Simulation summary

r2SCAN+D3(BJ) predicts that 1T-HfS$_2$ ([1$\bar{1}$00]–[11$\bar{2}$0] shear strain: +3%) (remark: doubtful) has a lattice thermal conductivity along the c axis at 300 K of 2.899 W/(m K).

DFT-r2SCAN predicts that In$_5$P$_4$As (R3m, no. 160) (remark: doubtful) has a lattice thermal conductivity along the c axis at 300 K of 27.26 W/(m K).